Calculated properties

formula & symmetry & case & method & result \\
\hline
TaWSSe3 & P-3m1 & neutral W-on-Ta antisite, 36-atom cell & r2SCAN+rVV10 & electronic density of states near the Fermi level (within about 0.4 eV) 0.310 states/eV per atom \\
Ba3Pd3GaSi2Ge6 & Fmm2 & - & PET-OMAD-S (machine-learned potential) & transverse acoustic velocity v_T in polycrystalline form 2.373 km s⁻¹; Debye temperature (elastic) 286.1 K \\